Computed values

Cs2F7Fe2O8P3 in Aea2, No. 41 by r²SCAN+U and HSE06 => strongest infrared line 1136 cm-1, strongest infrared line's intensity 2325 km/mol, total infrared intensity 12557 km/mol, highest polar longitudinal frequency 1314 cm-1
C4H8Cl2CoO2 in C2/c, No. 15 by r²SCAN+rVV10 and HSE06 => strongest infrared line 862 cm-1, strongest infrared line's intensity 217 km/mol, total infrared intensity 1577 km/mol, highest polar longitudinal frequency 3128 cm-1
ilmenite-type Cl3MgNa by r²SCAN => strongest infrared line 247 cm-1, strongest infrared line's intensity 575 km/mol, total infrared intensity 997 km/mol, highest polar longitudinal frequency 363 cm-1
MgO6WZn2 in R3, No. 146 by r²SCAN => strongest infrared line 381 cm-1, strongest infrared line's intensity 2504 km/mol, total infrared intensity 9750 km/mol, highest polar longitudinal frequency 847 cm-1
FeMn2O6W in P1, No. 1 by r²SCAN+U and HSE06 => strongest infrared line 357 cm-1, strongest infrared line's intensity 1474 km/mol, total infrared intensity 10586 km/mol, highest polar longitudinal frequency 793 cm-1
ClPrTe in P4/nmm, No. 129 by r²SCAN+rVV10 and r²SCAN => strongest infrared line 150 cm-1, strongest infrared line's intensity 306 km/mol, total infrared intensity 744 km/mol, highest polar longitudinal frequency 249 cm-1
As2BaGa2O7 in R32, No. 155 by r²SCAN => strongest infrared line 637 cm-1, strongest infrared line's intensity 2170 km/mol, total infrared intensity 6704 km/mol, highest polar longitudinal frequency 989 cm-1
Cs2H4O20P6U3 in C2/m, No. 12 by r²SCAN+U and HSE06 => strongest infrared line 986 cm-1, strongest infrared line's intensity 3855 km/mol, total infrared intensity 28660 km/mol, highest polar longitudinal frequency 2472 cm-1
GeS in Imm2, No. 44 by r²SCAN+rVV10 and r²SCAN => strongest infrared line 224 cm-1, strongest infrared line's intensity 331 km/mol, total infrared intensity 771 km/mol, highest polar longitudinal frequency 339 cm-1
hydrohalite (NaCl·2H2O) by r²SCAN+rVV10 and r²SCAN => strongest infrared line 3597 cm-1, strongest infrared line's intensity 620 km/mol, total infrared intensity 4597 km/mol, highest polar longitudinal frequency 3690 cm-1
CdO5Zn4 in I-4m2, No. 119 by r²SCAN => strongest infrared line 355 cm-1, strongest infrared line's intensity 2004 km/mol, total infrared intensity 5292 km/mol, highest polar longitudinal frequency 545 cm-1
As2CoF12 in P-1, No. 2 by r²SCAN+U+rVV10 and HSE06 => strongest infrared line 600 cm-1, strongest infrared line's intensity 441 km/mol, total infrared intensity 3343 km/mol, highest polar longitudinal frequency 791 cm-1